BSE on r²SCAN gives Zn2NOF5 (P31m) a linear dichroism of the N K edge of 25.52 Mb and a depth of the N K edge's first peak under the conduction band by the Bethe-Salpeter equation of 7.2 eV. BSE on r²SCAN gives MgAl3NOF12 (Cm) a linear dichroism of the N K edge of 26.27 Mb and a depth of the N K edge's first peak under the conduction band by the Bethe-Salpeter equation of 9.4 eV.